First-principles data

BaCaAg2AsP in C2/m
functional: HSE06 hybrid DFT
calculated energy band gap: 0.6 eV